We ran DFT-PBEsol on TiCoPd<sub>2</sub> (P4mm) (remark: the magnetic order is undecided) and found that its magnetic moment is 0.20 μB per atom.

We ran r2SCAN+rVV10 on Bi<sub>2</sub>SnS<sub>5</sub> (Pmn2<sub>1</sub>) and found that its volume is 25.7 Å³ per atom.

When In<sub>3</sub>O<sub>5</sub> (P3) is calculated with DFT (r2SCAN), the volume is 12.8 Å³ per atom.

When SrZrO<sub>3</sub> (Imma) is calculated with DFT (r2SCAN), the electronic permittivity by r2SCAN is 4.24.